First-principles data

Within GGA-PBEsol, the (11-20) surface of KRuTeO6 (space group P312) (5.2 Å film) (remark: not the ground state) is found to have an ionization energy of 5.13 eV.

The (010) surface of CdZnS2 (space group Cm) (9.8 Å film) was studied in r2SCAN+D4, where its ionization energy equals 6.21 eV.

Within rev-vdW-DF2, the (010) surface plane of Al₂GaN₃ (space group Cc) (14.1 Å film) is found to have an ionization energy of 5.88 eV.

Within HISS+SOC, the (001) surface plane of Na₄O₅U (space group I4/m) (4.6 Å film) is found to have an ionization energy of 5.58 eV.

Within r2SCAN meta-GGA, the (112̄0) surface plane of CdSe₃TeZn₃ (space group P3m1) (10.3 Å film) is found to have an ionization energy of 5.51 eV.

Within rVV10, a sheet of AsSe₂ (space group C2) (2 layers) (remark: doubtful) is found to have an ionization energy of 5.17 eV.

The (010) surface plane of Al₃As₄In₂P (space group Cm) (4.1 Å film) was studied in HSE12, where its ionization energy equals 6.16 eV.

Within HISS, the (11-20) surface of Cd4ZnS5 (space group R3m) (8.1 Å film) is found to have an ionization energy of 6.99 eV.

Within HSE12, a sheet of InNbO₃ (space group R3̄) (1 layer) is found to have an ionization energy of 6.31 eV.

Within r2SCAN+rVV10, the (100) surface plane of PbS₅Sr₄ (space group I4/mmm) (8.4 Å film) is found to have an ionization energy of 4.46 eV.

A Te_S center in a sheet of BiInS (1 in 12) was studied in GGA-PBEsol, where its ionization energy equals 4.75 eV.

Within HSE06+D3, a sheet of Mo₂S₄Te₂W (space group Cm) (2 layers) is found to have an ionization energy of 5.41 eV.

A sheet of S₂Se₄Sn₂Zr (space group C2/m) (1 layer) was studied in rVV10, where its ionization energy equals 6.02 eV.

The (010) surface of BeZn2S3 (space group Imm2) (11.0 Å film) was studied in DFT-LDA, where its ionization energy equals 6.17 eV.

Within WC, the (001) surface plane of AlP₃Si (space group Pnma) (6.1 Å film) is found to have an ionization energy of 5.07 eV.

The (001) surface plane of AuBiO₂ (space group P2₁/m) (11.8 Å film) was studied in r2SCAN meta-GGA, where its ionization energy equals 4.91 eV.

Within HSE06 hybrid DFT, the (010) surface plane of AgInTe₃Zn (space group Cm) (6.7 Å film) is found to have an ionization energy of 5.59 eV.

Within GGA-PBEsol, the (010) surface of CeCrS3 (space group Pnma) (3.7 Å film) is found to have an ionization energy of 4.95 eV.

Within rev-vdW-DF2, a sheet of magnesium metagermanate (space group P2₁/m) (2 layers) is found to have an ionization energy of 8.16 eV.

The (112̄0) surface plane of Al₄As₄CdSe (space group R3m) (6.1 Å film) was studied in HSE06 hybrid DFT, where its ionization energy equals 5.78 eV.

Within HSE06+D3(BJ), a sheet of H₂S₂SeTh₂ (space group R3̄m) (2 layers) is found to have an ionization energy of 7.80 eV.

The (010) surface of Li2PbO3 (space group C2/c) (13.9 Å film) was studied in r2SCAN meta-GGA, where its ionization energy equals 5.60 eV.

Within HSEsol, a sheet of CrF₆InSn (space group P3) (1 layer) (remark: doubtful) is found to have an ionization energy of 8.73 eV.

Within HISS, a (010) film of CdHgMgS₃ (about 8 Å thick ({100} on the underlying tetragonal axes)) is found to have an ionization energy of 6.83 eV.

Within PBEsol+D3, a sheet of HHgI (space group P1) (1 layer) is found to have an ionization energy of 6.09 eV.

A Br_I center in a sheet of CaITeTl (1 in 9) was studied in GGA-PBEsol (remark: doubtful), where its ionization energy equals 5.96 eV.

Within MS0, a sheet of BrHIY (space group P3̄m1) (3 layers) (remark: doubtful) is found to have an ionization energy of 6.30 eV.

The (010) surface of In3Al2P3Sb2 (space group Cm) (8.4 Å film) was studied in r2SCAN meta-GGA, where its ionization energy equals 5.37 eV.

The (010) surface plane of NbO₆SnTa (space group Cm) (3.8 Å film) was studied in HSEsol, where its ionization energy equals 7.11 eV.

A sheet of Pt3PdS8 (space group R-3m) (2 layers) was studied in r2SCAN+D3(BJ), where its ionization energy equals 6.19 eV.

Within r2SCAN meta-GGA, the (010) surface plane of Cd₂SSe (space group Pmmn) (11.0 Å film) is found to have an ionization energy of 5.27 eV.

Within r2SCAN+D4, the (010) surface plane of BeSeTe₃Zn₃ (space group Cm) (10.3 Å film) is found to have an ionization energy of 5.58 eV.